Calculated properties

Q: What does LDA on r2SCAN+rVV10 geometries give for a free-standing (111) film of 6 cation layers cut from monoclinic (P21/c) HfO2 (bare, doped with 1 La for Hf and 1 interstitial H per 49 Å² cell, dopants in the outermost cation layer) (remark: the same calculation in r2SCAN+rVV10 missed its lab check)?
A: The segregation energy from the film's middle (negative if favorable) is -2.677 eV per La.

Q: What does one-shot HSE06 on r2SCAN+rVV10 orbitals and geometries give for an M-phase (P21/c) ZrO2 (111) film with 6 layers of metal ions and vacuum on both sides (bare, doped with 2 La for Zr and 1 O vacancy per 49 Å² cell, dopants in the second cation layer) (remark: the same calculation in r2SCAN+rVV10 missed its lab check)?
A: The segregation energy from the film's middle (negative if favorable) is -0.706 eV per La.